- ErAsSe (Pnma, no. 62): DFT (r2SCAN) D_calc 8.19 g/cc, energy relative to competing phases -26 meV/atom, density of states at the Fermi level 0.01 per eV per atom